Pb-doped AlN (P63mc, 2.78% of Al sites substituted, 1.3×10²¹ cm⁻³), periodic array of neutral dopants, at the undoped r2SCAN lattice, no spin-orbit coupling by TASK on r2SCAN geometries (remark: not checked against measurements) -> mean energy of the minority-spin Pb p level in the conduction band (above the valence band edge) 6.50 eV, bottom of the minority-spin Pb p level in the conduction band (above the valence band edge) 6.26 eV, top of the minority-spin Pb p level in the conduction band (above the valence band edge) 6.71 eV, filling of the minority-spin Pb p level in the conduction band 0.0 %, share on Pb of the minority-spin Pb p level in the conduction band 29 %